Calculated properties

GGA-PBEsol predicts that a neutral Zr vacancy (site 1 of 2) in HfZrC2 in P-3m1 (36-atom cell) has a D(E) averaged from about 0.4 eV below to about 0.4 eV above E_F of 0.299 states/eV per atom. HSE predicts that a (10-10)-oriented hexagonal AlCo5 surface in P-62m (11.2 Å thin film) (remark: doubtful: it includes the strain energy of another functional's geometry) has a surface energy σ of 1.19 J m⁻². rVV10 gives S_Cl (site 2 of 2) in triclinic HgTi2Cl4 in P-1 (sublattice concentration 1/16) a unit-cell parameter a of 3.311 Å, a unit cell dimension b of 5.883 Å, a cell length c of 9.229 Å, an average of the 3 shortest interatomic distances from the doping site of 2.436 Å and a relative change in volume per atom of 0.999 %. HSE06+D3(BJ) gives a nanosheet of orthorhombic MoWS4 in Cmm2 (1-layer-thick film) an ionization energy of 6.25 eV. r²SCAN gives a (100) film of Ca2Pd2Cu (about 7 Å thick (on the ordered crystal's own axes)) a D(E) averaged from about 0.2 eV below to about 0.2 eV above E_F of 0.378 states/eV per atom. r²SCAN+D3(BJ)-ATM+SOC predicts that Ga_Sb in rhombohedral Sb2Te3 in R-3m (sublattice concentration 1/14) has a calculated occupied-unoccupied gap of 0.158 eV. LDA gives a nanosheet of rhombohedral TaZr2Se6 in R-3 (1-layer-thick film) (remark: doubtful: the average over energy may be far from the value at the Fermi level itself, and can even change the other way) a D(E) averaged from about 0.2 eV below to about 0.2 eV above E_F of 0.447 states/eV per atom. r²SCAN gives neutral Va_Se in cubic CuTa4Te4Se4 in F-43m (supercell of 52 atoms) a mean outward relaxation of the nearest neighbours around the defect of -0.132 Å and a greatest distance moved by any host atom of 0.136 Å. GGA-PBEsol predicts that hexagonal Al2SrP2 in P6_3/mmc has a calculated occupied-unoccupied gap of 0.029 eV. GGA-PBEsol gives a thin (10-10)-oriented layer of AlAg5 (thickness ≈ 9 Å, indexed as {11-20} in the underlying hexagonal cell, Au substituted for the outermost Ag) a work function φ of 4.98 eV. GGA-PBEsol predicts that La2Pd4CuGa3 in P-4m2 has a D(E) averaged from about 0.4 eV below to about 0.4 eV above E_F of 0.647 states/eV per atom. GGA-PBEsol gives the (11-20) surface of KZrTe2 in R3m (4.1 Å film) (remark: doubtful: the cell's symmetry or starting geometry may have kept it from a lower structure) a surface energy σ of 0.37 J m⁻². MACE-MPA-0 (machine-learned potential) predicts that Ga_Ge (site 2 of 2) in tetragonal ZnCdGe2As4 in I-4 (sublattice concentration 1/8) has a substitution energy E_sub of -0.49 eV. LDA predicts that Sr4Ir2NiPtGa8 in Cm (remark: doubtful: it includes the strain energy of another functional's geometry) has an E_mix (ref. Sr2IrPtGa4 and Sr2IrNiGa4, both Amm2) of 0.890 meV per atom. r²SCAN predicts that a (100)-oriented orthorhombic In3PAs2 surface in Imm2 (4.3 Å thin film) has an EA of 3.48 eV. GGA-PBEsol predicts that neutral Va_I in orthorhombic SrKBrI2 in Cmcm (supercell of 30 atoms) has a M_tot per cell of 1 μ_B and a maximum site-projected spin moment of 0.060 μ_B. PET-OMat-S (machine-learned potential) gives Ca_Ta in 2H-TaSe2 (sublattice concentration 1/8) (remark: doubtful: it includes the strain energy of another functional's geometry) a substitution energy E_sub of 0.72 eV. r²SCAN predicts that Ag_Pt (site 2 of 3) in tetragonal PtS in P4_2/m (sublattice concentration 1/16) has a calculated occupied-unoccupied gap of 0.000 eV. SevenNet-l3i5 (machine-learned potential) predicts that Bi substituting for Pb (8-fold site) in Th5Pb4 in P63/mcm (1 in 16) has a substitution energy E_sub of -0.53 eV. OFR2 gives Pb_Pt in cubic In2Pt in Fm-3m (sublattice concentration 1/8) (remark: doubtful: it includes the strain energy of another functional's geometry) a substitution energy E_sub of 2.07 eV. GGA-PBEsol gives monoclinic Pt4Pd2Y2Si in C2/m a volume of 17.2 A^3/atom. PET-OMat-S (machine-learned potential) gives tetragonal InRh2Zr2 in P4/mbm a second-order elastic constant C44 of 52.10 GPa, a ν_VRH of 0.351, a longitudinal acoustic velocity (polycrystalline average) of 4.791 km s⁻¹, a transverse elastic wave velocity in the polycrystal of 2.297 km s⁻¹ and a Θ_D (elastic) of 288.2 K. GGA-PBEsol predicts that a (001)-oriented monoclinic TaTiO4 surface in P2/c (5.0 Å thin film) has a D(E) averaged from about 0.2 eV below to about 0.2 eV above E_F of 0.307 states/eV per atom, a spin polarization near the Fermi level of 18.76 % and a maximum site-projected spin moment of 0.287 μ_B. HSE gives Ba2AuInO4 in P4/mmm a calculated max. energy gap near E_F of 2.905 eV and a calculated occupied-unoccupied gap of 2.905 eV.